Simulation summary

Hf2ZrSnO8 (Pmm2, orthorhombic)
functional: PBEsol
remark: without LO-TO splitting
top optical phonon: 670 cm-1

NaCuClI (P4/mmm, tetragonal)
functional: PET-MAD-S 1.6 (machine-learned potential)
remark: without LO-TO splitting
top optical phonon: 196 cm-1

K2Ag2SeTe (P4mm, tetragonal)
functional: PBEsol
remark: without LO-TO splitting
top optical phonon: 143 cm-1

HgCd3S3Se (P3m1, trigonal)
functional: PBEsol
remark: without LO-TO splitting
top optical phonon: 288 cm-1

CsKNO8Br (I-4m2, tetragonal)
functional: SevenNet-0 (machine-learned potential)
remark: without LO-TO splitting
top optical phonon: 905 cm-1

Ti2CdPb (Pmmm, orthorhombic), +1.5% biaxial strain in the (001) plane
functional: PET-OMAD-S (machine-learned potential)
remark: without LO-TO splitting
top optical phonon: 209 cm-1

WTiO4 (Cmmm, orthorhombic)
functional: PET-OMat-S (machine-learned potential)
remark: doubtful: it relaxed to a cell whose proportions differ from the given one's by over 8%; without LO-TO splitting
top optical phonon: 739 cm-1

BAlAsN (P3m1, trigonal)
functional: LDA
remark: without LO-TO splitting
top optical phonon: 876 cm-1